SnZn3Hf4O12 in Im-3 by HSE06@PBE → computed band gap Eg 4.83 eV